ordered Ge$_{0.125}$Si$_{0.875}$C in R3m, ε$_{biax}$ = -0.8% in the (0001) plane by r2SCAN → out-of-plane strain ε$_{⊥}$ for the (0001) orientation 0.149 %
Ni6MnO8 in R-3m, +0.5% biaxial strain in the (0001) plane by PBE → out-of-plane strain ε$_{⊥}$ for the (0001) orientation -0.517 %
selenium in P3$_{1}$21, ε$_{biax}$ = +2% in the (0001) plane by PBE+D3(BJ) → out-of-plane strain ε$_{⊥}$ for the (0001) orientation -1.036 %
C$_{2}$NbSi in P3m1, ε$_{biax}$ = +2% in the (0001) plane by PBE → out-of-plane strain ε$_{⊥}$ for the (0001) orientation -1.127 %